Simulation summary

compound; system; functional; remark; ⁷¹Ga quadrupolar coupling constant C_Q [MHz]; asymmetry parameter η of the electric field gradient tensor
a-Ga2O3; "Ga atom (bonded to 5 O; 3.21 Å from the defect) at an O vacancy holding one H (charge +1; as H on metal; the missing O was bonded to 3 Ga; nearest metals Ga at 1.8 Å, Ga at 2.1 Å, Ga at 2.4 Å, Ga at 3.2 Å and Ga at 3.5 Å)"; r²SCAN; "such values missed their lab check; a learned potential made the glass"; -15.2; 0.89
amorphous indium-gallium oxide (1:5 In:Ga); Ga atom (bonded to 5 O at 1.88 to 2.00 Å) (the higher in coupling of 2 such), sample 5, generated by quenching, no defect introduced; r²SCAN; "such values missed their lab check; a learned potential made the glass"; 24.4; 0.56